DFT results

Within r2SCAN, a dilute Ge impurity in Pt15GeB16 in Cm (remark: with the Ge on B) is found to have a solution energy E_sol of the solute of 0.99 eV, a dissolution energy per dopant atom at saturation of 1.51 eV, an impurity relaxation volume Ω_rel of 9.4 Å3 and a dopant–vacancy binding energy of 0.62 eV.

Ac4Pt3Te in P6_3/mmc was studied in r2SCAN, where its net magnetization equals 0.0 μB per atom.

Within r2SCAN, the (001) surface plane of Sn4Se3S in Pmn2_1 is found to have an E_surf of 0.3 J m-2.

Within DD-RSH-CAM, K2Ca2Si2O7 in P6_3/mcm is found to have a calculated DD-RSH-CAM E_g(min. direct) − E_g(fundamental) of 0.00 eV.

Within r2SCAN, NaHf4N5 in Immm is found to have a bulk elastic modulus of 230 GPa.

Within r2SCAN+rVV10, a neutral magnesium-site vacancy (VMg) in Mg2SeS in R-3m is found to have a change in net magnetic moment per vacancy of 0.00 Bohr magnetons.

Ca2MnSi2O7 in P-42_1m was studied in HSE06, where its site magnetic moment (max.) equals 4.06 Bohr magnetons, its magnetisation μ_0M equals 0.00 T and its FM stabilisation energy against the most favourable competing order equals -2 meV per magnetic atom.

NbBe8Sn3Si4As16 in I-4 was studied in r2SCAN, where its mass density equals 4.63 g/cc, its energy relative to competing phases equals 81 meV atom⁻¹ and its cohesive energy (E_coh) equals 3.69 eV per atom.

Cs3PbSb3 in Cm was studied in r2SCAN+rVV10, where its cell volume per atom equals 45 Å3/atom.

The (40-1) surface plane of LiNi3AlO5 in Cm was studied in r2SCAN+U, where its E_surf equals 1.1 J m-2.

Within DD-RSH-CAM, pyrite-type magnesium ditelluride is found to have a calculated E_g (DD-RSH-CAM) of 2.01 eV.

AlTaO4 in C2/m was studied in G0W0 with the Bethe-Salpeter equation (from r2SCAN) (remark: estimated for the indirect exciton, with the direct one at 5.71 eV), where its calculated G0W0+BSE optical gap equals 5.40 eV.

CdIn2SnAs4 in I-42m was studied in HSEsol, where its cell volume per atom equals 28 Å3/atom.

The (10-1) surface plane of La6As5Te in C2/m was studied in PBEsol, where its work function φ equals 3.4 eV.

CeIrPH in P4/nmm was studied in r2SCAN, where its ΔH_f equals -1.0 eV per atom.

calcium amidoborane in C2 was studied in the RPA on parting layers (on PBEsol's orbitals, with r2SCAN+rVV10's spacing and relaxation), where its RPA exfoliation energy equals 11.0 meV Å⁻².

Within r2SCAN, the (001) surface plane of Y3Al4 in Immm is found to have an E_surf of 1.0 J m-2.

Ca4Al6CrO16 in I-4 was studied in r2SCAN, where its net magnetization equals 0.0 μB per atom.

HfTaAlC in P-6m2 was studied in LDA, where its modulus of rigidity (G) equals 124 GPa and its modulus of elasticity equals 304 GPa.

NiIr3 in I4/mmm was studied in r2SCAN, where its ΔH_f equals 0.0 eV per atom.

Ta2Al4C5 in R-3m was studied in PBEsol, where its net magnetization equals 0.0 μB per atom.

Y3InO in Pm-3m was studied in r2SCAN, where its modulus of rigidity (G) equals 51 GPa and its modulus of elasticity equals 127 GPa.

Within derived from HSE06, and from the study of doping limits (r2SCAN, against HSE06's band edges), SrSi7P10 in P1 is found to have an energy span from the hole-doping limit to the electron-doping limit of 1.51 eV.

Within r2SCAN, BaAl2O(BO3)2 in R32 is found to have a mass density of 3.02 g/cc, an energy relative to competing phases of 17 meV atom⁻¹ and a cohesive energy (E_coh) of 6.50 eV per atom.